| Formula | System | Method | Remark | Initial-state In 1s binding-energy shift (relative to its element's mean in the defect-free film) [eV] | Initial-state In 1s binding-energy shift (relative to the same atom without the defect) [eV] |
|---|---|---|---|---|---|
| a-InGaZnO₄ (low density, 5.53 g/cc) | In atom (with a share of the trapped electrons; neighbours O at 2.07, 2.21, 2.29 and 2.32 Å; nearest metal Zn at 2.80 Å; 1.55 Å from the defect) at an O vacancy (charge 0; the missing O was bonded to 2 In and 2 Zn; nearest metals In at 1.6 Å, In at 1.9 Å, Zn at 2.4 Å, Zn at 3.1 Å and Ga at 3.6 Å) | DFT-r2SCAN | not checked against measurements; a learned potential made the glass; with the core hole its sign may differ | 0.28 | 0.27 |